| compound | space group | case | theory | remark | result |
|---|---|---|---|---|---|
| reaction Rh(acac)(cod)* → Rh(cyclo[CH2CH2CHCHCH2CHCHCH])(acac)* + H* on Rh(211) precovered with 1.1 acac per nm² | - | 1.78 nm² cell, acac: acetylacetonate, cod: 1,5-cyclooctadiene | RPBE//rev-vdW-DF2 | the reactant is unbound in this method, so this means little | energy barrier for the surface reaction from the adsorbed initial state 0.63 eV |
| indium gallium oxide (amorphous, 1 In per 5 Ga) | - | Ga atom (bonded to 4 O; 3.84 Å from the defect) at an O vacancy holding one H (charge +1; as H on metal; the missing O was bonded to 1 In and 2 Ga; nearest metals Ga at 1.8 Å, In at 2.3 Å, Ga at 3.0 Å, Ga at 3.6 Å and Ga at 3.7 Å) | r²SCAN | not checked against measurements; a learned potential made the glass; includes a lasting rearrangement of the glass; without the cell's charged background, about 0.2 eV higher per unit of positive charge; with the core hole its sign may differ | Ga 1s BE shift (initial state only) vs. mean Ga BE of the defect-free film 0.15 eV; initial-state ΔBE(Ga 1s) vs. the same atom without the defect 0.05 eV |
| rutile SnO2 | P42/mnm | Bi on Sn's site, net spin 0 μB at charge +1 and 1 μB at charge 0 | HISS + one-dimensional multiphonon theory with HSE06 coupling | from an extrapolated curve; near or past the s-wave limit, so it only shows fast capture; such values missed their lab check badly, and real capture can be far faster | direct non-radiative multiphonon capture cross-section for electrons at 300 K, defect initially in charge state +1 2.2e-12 cm² |
| reaction 3 Mo(C6H6)2(g) + SiHCl3(g) + H2(g) → Mo3Si(s) + 6 C6H6(g) + 3 HCl(g) | - | - | ωB97M-V with measured sublimation enthalpies and rev-vdW-DF2's formation energy of the solid | this method missed its lab check | ΔH_rxn(298 K) -5.45 eV |
| gaseous Hf(MeCp)(NMe2)3 | - | name: tris(dimethylamido)(methylcyclopentadienyl)hafnium | G0W0@ωB97X-D3(BJ)//ωB97X-D3(BJ) | not checked against measurements | binding energy of occupied level 19, counted from the highest, with levels of like energy grouped 19.4 eV; binding energy of occupied level 20, counted from the highest, with levels of like energy grouped 21.3 eV; binding energy of occupied level 21, counted from the highest, with levels of like energy grouped 22.4 eV; binding energy of occupied level 22, counted from the highest, with levels of like energy grouped 23.8 eV; binding energy of occupied level 23, counted from the highest, with levels of like energy grouped 26.6 eV; binding energy of occupied level 24, counted from the highest, with levels of like energy grouped 26.9 eV |
| indium zinc oxide (amorphous, 2 In per 1 Zn) | - | O atom (bonded to 3 In and 1 Zn; to 4 In without the defect; 3.25 Å from the defect) at an O vacancy (charge 0; the missing O was bonded to 3 In; nearest metals In at 1.9 Å, In at 2.0 Å, In at 2.5 Å, Zn at 3.0 Å and Zn at 3.1 Å) | r²SCAN | not checked against measurements; a learned potential made the glass; with the core hole its sign may differ | O 1s BE shift (initial state only) vs. mean O BE of the defect-free film -0.29 eV; initial-state ΔBE(O 1s) vs. the same atom without the defect -0.21 eV |
| gaseous AlHI2 | - | name: hydridodiiodoaluminium | binary-encounter-Bethe (BEB) theory on G0W0 levels//ωB97X-D3(BJ) | not checked against measurements | Maxwellian electron-impact ionization rate coefficient at T_e = 2 eV 6.8e-16 m³/s; Maxwellian electron-impact ionization rate coefficient at T_e = 3 eV 5.2e-15 m³/s; Maxwellian electron-impact ionization rate coefficient at T_e = 5 eV 3e-14 m³/s; Maxwellian electron-impact ionization rate coefficient at T_e = 10 eV 1.3e-13 m³/s |
| bixbyite indium(III) oxide | - | Vac_In–Mo_In center, first In site 6-coordinate by O, mean 2.19 Å, second In site 6-coordinate by O, mean 2.19 Å, spin-only moments 0 μB (charge +2) and 1 μB (charge +1), charge +1 in a higher-lying local minimum | DD-r²SCAN | one charge is never the lowest (negative U) | trap level E_t − E_v (2+/1+) 2.33 eV; trap depth E_c − E_t (2+/1+) 1.18 eV |